Calculated properties

InGaZnO4 in the amorphous phase, Zn atom (bonded to 4 O; 3.98 Å from the defect) at interstitial H (charge +1; as a hydroxyl; nearest metals Zn at 2.3 Å, Zn at 2.6 Å, Zn at 2.6 Å, Zn at 2.7 Å and Ga at 2.8 Å) | DFT-r2SCAN (remark: such values missed their lab check; a learned potential made the glass) | ⁶⁷Zn quadrupole coupling C_Q (eQV_zz/h) 15.7 MHz | quadrupole asymmetry parameter η 0.54